Calculated properties

Crystal, Space group, experiment, Theory, Remark, Formation energy [eV/atom]
TaNb4N5, Amm2, -, DFT (PBEsol), -, -1.38
Ti₂HfCN₂, P3m1, -, rSCAN, doubtful: it includes the strain energy of another functional's geometry, -1.69
GeZr2O6, Immm, -, SevenNet-l3i5 (machine-learned potential), -, -2.49
KLaInTaO₆, P4mm, -, DFT (PBEsol), -, -2.62
Pd2NiSi6, P-3m1, -, LAK, doubtful: it includes the strain energy of another functional's geometry, 0.01
lead tin titanium oxide (Pb₂SnTiO₆), P2₁/c, -, MACE-MPA-0 (machine-learned potential), -, -1.99
tungsten molybdenum oxide (WMoO₆), I4/mmm, -, DFT-LDA, doubtful: it includes the strain energy of another functional's geometry, -2.34
H₂CuSiO₄, Pm, "H2CuSiO4 (dioptase, R-3): formation enthalpy = -324.8 kcal/mol", MACE-MPA-0 (machine-learned potential), -, -1.60
Sr₂SbNbO₆, P4/mmm, -, SevenNet-0 (machine-learned potential), -, -2.38
aluminum gallium selenide (Al₃GaSe₆), R3, -, WC, -, -0.79
VTiCN, Cm, -, r2SCAN meta-GGA, -, -1.23
Ta3NbS8, Imm2, -, PBE+D3(BJ), -, -1.17